Computed values

SnGe in P63mc was studied in GFN1-xTB (tight binding), where its VRH shear modulus G equals 23.97 GPa, its polycrystalline Young's modulus (Hill) equals 64.03 GPa, its Poisson's ratio (Voigt–Reuss–Hill average) equals 0.336, its calculated Vickers hardness (empirical relation) equals 3.619 GPa, its polycrystalline longitudinal elastic wave velocity v$_{l}$ equals 4.152 km/s and its transverse wave speed c$_{T}$ in a polycrystalline solid equals 2.065 km/s. Within r²SCAN, In$_{3}$ScC$_{3}$ in P6$_{3}$/mmc, #194 is found to have a VRH shear modulus G of 74.46 GPa, a polycrystalline Young's modulus (Hill) of 186.3 GPa, a stiffness matrix element C11 of 258.1 GPa, a stiffness matrix element C12 of 114.7 GPa and a stiffness matrix element C13 of 57.85 GPa. Within PET-OMat-S (machine-learned potential), CoAu$_{2}$Nb in P4/mmm, #123 (on the lattice of NbIr2Co) is found to have a VRH shear modulus G of 49.13 GPa, a polycrystalline Young's modulus (Hill) of 140.1 GPa, a stiffness matrix element C11 of 362.7 GPa, a stiffness matrix element C12 of 266.9 GPa, a stiffness matrix element C13 of 308.6 GPa and a stiffness matrix element C33 of 357.9 GPa. Within rVV10, C6Cl8O4 in P-1 is found to have a VRH shear modulus G of 5.92 GPa, a polycrystalline Young's modulus (Hill) of 15.12 GPa and a Poisson's ratio (Voigt–Reuss–Hill average) of 0.277.